r²SCAN+U predicts that Ac2NiFeO6 (space group R-3) has a density of 8.97 g/cc, a decomposition energy (negative if stable) of 5 meV/atom and an electronic density of states at the Fermi level N(EF) of 0.11 per eV per atom.
r²SCAN gives LuPdSn (space group F-43m, No. 216) a magnetic moment of 0.00 μ_B/atom.
r²SCAN predicts that AuCsMgTe2 (space group Cmme, No. 67) has an atomic volume of 36.4 Å^3/atom.
r²SCAN predicts that CuF6K4 (space group P-1, No. 2) has a formation energy from the elements of -2.64 eV per atom.